PET-MAD-S 1.6 (machine-learned potential) gives Sc2AsSe in Pmmn a bulk modulus of 80 GPa.